DFT results

Task: estimate the optB86b-vdW result for Ta2SbAsO10 (space group Pm) (at 10 GPa).
Answer: density of states within about 0.4 eV of the Fermi level 0.052 states/eV per atom

Q: What does GGA-PBE give for NbVC2 (space group P4/mmm)?
A: The density of states within about 0.4 eV of the Fermi level is 0.515 states/eV per atom.

Q: What does r²SCAN+rVV10 give for Nb2W2SSe7 (space group Pm) (+2% biaxial strain in the (001) plane)?
A: The density of states within about 0.4 eV of the Fermi level is 0.411 states/eV per atom.

Q: What does GGA-PBEsol give for Al4Ni15Ti (space group P4/mmm) (-0.75% biaxial strain in the (110) plane) (remark: doubtful)?
A: The density of states within about 0.4 eV of the Fermi level is 0.786 states/eV per atom.

Q: What does revTPSS give for MoAs (space group P63/mmc)?
A: The density of states within about 0.4 eV of the Fermi level is 0.517 states/eV per atom.

Q: What does r²SCAN give for Ge3N2P2 (space group Pm)?
A: The density of states within about 0.4 eV of the Fermi level is 0.099 states/eV per atom.

Task: estimate the GGA-PBEsol result for WGeSi (space group Cm) (-0.8% uniaxial strain along [001]).
Answer: density of states within about 0.4 eV of the Fermi level 0.195 states/eV per atom, energy relative to the unstrained cell 1.150 meV/atom and uniaxial stress, positive in tension -3.251 GPa

Q: What does RPBE give for NiCo2VSi2 (space group Pmn21)?
A: The density of states within about 0.4 eV of the Fermi level is 0.981 states/eV per atom.

Task: estimate the LDA result for V2Hf3Te10 (space group P-3m1).
Answer: density of states within about 0.4 eV of the Fermi level 0.576 states/eV per atom, spin polarisation near the Fermi level 31.85 % and largest spin moment on one atom 1.123 μB

Q: What does GGA-PBEsol give for MgCuZn4O6 (space group P3m1) (on the lattice of MgCdZn4O6) (remark: doubtful)?
A: The density of states within about 0.4 eV of the Fermi level is 0.270 states/eV per atom and the spin polarisation near the Fermi level is -7.20 %.

Task: estimate the GGA-PBEsol result for NbZr2HfO8 (space group P-4m2) (remark: doubtful).
Answer: density of states within about 0.4 eV of the Fermi level 0.253 states/eV per atom

Task: estimate the vdW-DF-cx result for RuCo3NiSi10 (space group Cm) (at 4 GPa) (remark: doubtful: the cells may differ in a second way, such as a distortion that only some of them made, so their differences needn't come from the stated change).
Answer: density of states within about 0.4 eV of the Fermi level 0.286 states/eV per atom